Computed values

zincblende aluminum phosphide [F-43m, No. 216], (1 1 0) slab | r2SCAN+rVV10 | semilocal electron affinity χ = E_vac − E_C 4.09 eV | ionisation energy I at the semilocal level 5.95 eV
monoclinic lead copper oxide PbCu2O2 [C2/c, No. 15], (1 1 1) slab | r2SCAN+rVV10 (remark: about 0.4 eV less on a face of like energy) | semilocal electron affinity χ = E_vac − E_C 3.87 eV | ionisation energy I at the semilocal level 4.62 eV
rhombohedral CdGaAsS [R3m, No. 160], (11-20) slab | r2SCAN+rVV10 | semilocal electron affinity χ = E_vac − E_C 4.43 eV | ionisation energy I at the semilocal level 5.46 eV
Mg4Nb2O9 [P-3c1], (0001) surface | DFT (r2SCAN) (remark: about 1.6 eV more on a face of like energy) | semilocal electron affinity χ = E_vac − E_C 1.42 eV | ionisation energy I at the semilocal level 5.68 eV